First-principles data

Compound; System; Theory; Remark; Activation barrier from the adsorbed reactant [eV]
reaction Mo(CH3NCH2)(N(CH3)2)3* → Mo(N(CH3)2)3* + CH3NCH2* on Mo(321); -; RPBE//rev-vdW-DF2; -; 1.13
CH3C(CH3)CH3* → CH3C(CH2)CH3* + H* on Ru(0001); -; r²SCAN+rVV10//rev-vdW-DF2; "the same calculation in rev-vdW-DF2 missed its lab check; the saddle is mainly another motion than the bond's breaking"; 0.37
CH3CH(CH3)OH* → CH3C(CH3)OH* + H* on Rh(111) already carrying 9.9 × 10¹⁴ CO/cm²; 1.01 nm² cell; rev-vdW-DF2; "this method missed its lab check on clean surfaces' barriers; the barrier may be too low, as DFT didn't follow the whole path"; 0.65
NBN* → BN* + N* on Ir(211); -; r²SCAN+rVV10//rev-vdW-DF2; "the same calculation in rev-vdW-DF2 missed its lab check; the barrier may be too low, as DFT didn't follow the whole path"; 0.54